DFT results

- N2OSi2 (Cmc21, orthorhombic), nearest-neighbor B(Si)–B(Si) pair, ground-state configuration in each charge state: HSE06 (remark: the pair may not be bound; not checked against measurements) ΔE^f (q = -2, EF = Ev, hydrostatic, ΔV/V0 = -1.5%) -168 meV, ΔE^f (q = -2, EF = Ev, hydrostatic, ΔV/V0 = +1.5%) 200 meV, change in defect formation energy at -2% biaxial strain in the (001) plane for charge state -2, with the Fermi level at the VBM -265 meV, change in defect formation energy at +2% biaxial strain in the (001) plane for charge state -2, with the Fermi level at the VBM 490 meV, ΔEf (q = -2, EF = E_VBM) at -1% strain under uniaxial stress along [100] -45 meV, ΔEf (q = -2, EF = E_VBM) at +1% strain under uniaxial stress along [100] 44 meV
- interstitial H in amorphous In-Ga oxide (In:Ga = 1:5), 180-atom sample no. 4, Fermi level at the conduction band minimum, against ½H2: r²SCAN (remark: a learned potential made the glass; the activation energy is too high, to judge by measurements) E_form,min + E_mig (long-range), charge +1 0.60 eV
- AlCV2 (P63/mmc, hexagonal), Ni(C) center: RPBE on r2SCAN geometries (remark: not checked against measurements) Ni impurity formation energy, referenced to bulk Ni and diamond 4.49 eV
- slab model of the orthorhombic Pca21 Hf0.5Zr0.5O2 (010) surface (free-standing, 6 cation layers), polar axis c, Hf and Zr in alternate planes, 2×1 cell, bare, doped with 1 Ge for Hf per 53 Å² cell, dopants in the outermost cation layer: LDA on r2SCAN+rVV10 geometries (remark: not checked against measurements) Ge solution energy with rutile GeO2 as reactant and monoclinic HfO2 as product -0.240 eV per Ge, doping-induced shift of the dopant-side vacuum level relative to the far-side vacuum level -0.23 eV
- amorphous InGaZnO_x (In/Ga/Zn molar ratio 2/1/3), H atom (of a hydroxyl; nearest O at 0.987 and 1.62 Å; its O has Ga at 1.88 Å (which has 3 O), Ga at 1.96 Å (5 O)) at interstitial H (charge -1; as a hydroxyl; nearest metals Zn at 2.4 Å, Ga at 2.5 Å, Ga at 2.5 Å, Ga at 2.6 Å and Zn at 3.3 Å): HSE06 on r2SCAN geometries (remark: such values missed their lab check, which had only other elements; a learned potential made the glass; metals trap two of the electrons, and in HSE06 such forms are almost never as stable as charge +1; includes a lasting rearrangement of the glass) ²H quadrupole coupling constant C_Q 0.216 MHz, ηQ 0.10
- an O vacancy near the interface of amorphous Al2O3 on monolayer MoS2, 1.5 Å into the amorphous Al2O3 from interface 1, at a site bonded to 3 Al: HISS (remark: one site in one model; one charge is only metastable; includes a wider rearrangement of the stack; not converged with the cell's size; a lower structure may be missing; the same calculation in HSE06 missed its lab check) trap level Et(+2/0) measured from EV of the MoS2 monolayer 3.12 eV
- cubic O3Y2, diffusion of interstitial Mn, path: the lowest for long-range travel, charge +3: r²SCAN (remark: depends on the cell's size; a rival form or path lies close; the supercell may bias an open shell's anisotropy; not checked against measurements) Em(ΔV/V0 = -1.5%, hydrostatic strain) 0.983 eV, Em(ΔV/V0 = +1.5%, hydrostatic strain) 1.097 eV, lowest migration barrier over all orientations under -2% biaxial strain in the (001) plane 0.769 eV, lowest migration barrier over all orientations under +2% biaxial strain in the (001) plane 0.828 eV, activation energy for migration in the most favorable orientation, uniaxially stressed along [110] to -1% strain 0.963 eV, activation energy for migration in the most favorable orientation, uniaxially stressed along [110] to +1% strain 0.939 eV
- PbZr0.5Ti0.5O3(001) thin-film capacitor (polar tetragonal P4mm phase) with Co-terminated CoAl(001) electrodes at zero bias (short circuit), 17 cation planes thick, ending in (Zr,Ti)O2, ordered alloy, CsCl-type CoAl strained to fit the film, abrupt single-domain model: PBEsol with a finer k-mesh on r2SCAN+rVV10 geometries (remark: the same calculation in HSE06 missed its lab check; sensitive to spin; a band edge is near the Fermi level in r2SCAN+rVV10, so carriers may spill into the film) electron SBH at the interface on the tail side of the polarization vector 1.15 eV, conduction-band offset from the electrode Fermi level (P toward the interface) -0.01 eV, EF − EV at the interface that the polarisation points away from 1.26 eV, hole barrier height for polarization directed toward the interface 2.42 eV